{"formula": "hexagonal InNbS4", "sg": "No. 187", "case": "+2% strain applied along the [11-20] axis", "xc": "optB88-vdW", "density of states N(E) averaged over approximately E_F ± 0.2 eV [states/eV per atom]": 1.054, "energy relative to the unstrained structure [meV atom⁻¹]": 1.613, "axial stress under uniaxial loading (tensile positive) [GPa]": 1.241}
{"formula": "Cd5S3Se2", "sg": "Cm", "xc": "AM05", "remark": "doubtful: it includes the strain energy of another functional's geometry", "enthalpy of formation [eV atom⁻¹]": -0.59}
{"formula": "trigonal PtSe2", "sg": "No. 164", "case": "in the PtS2 lattice", "xc": "r2SCAN", "density of states N(E) averaged over approximately E_F ± 0.2 eV [states/eV per atom]": 0.220}
{"formula": "orthorhombic La2N5Sc3", "sg": "No. 71", "xc": "PBEsol", "enthalpy of formation [eV atom⁻¹]": -1.67}
{"formula": "tetragonal AlGaIn2N4", "sg": "No. 82", "xc": "GLLB-SC", "theoretical minimum direct band gap [eV]": 2.016}
{"formula": "CoFe2Ni", "sg": "Cmmm", "xc": "PET-OMat-S (machine-learned potential)", "enthalpy of formation [eV atom⁻¹]": 0.00}
{"formula": "rhombohedral AgO3Sb", "sg": "No. 148", "case": "in the NaSbO3 lattice", "xc": "LAK", "remark": "doubtful", "orientationally averaged effective hole mass (harmonic average) [m_e]": 2.360}
{"formula": "rhombohedral Ce2O6PbSn", "sg": "No. 146", "case": "(0001) in-plane biaxial strain of +3%", "xc": "HSE06", "theoretical bandgap energy [eV]": 2.66}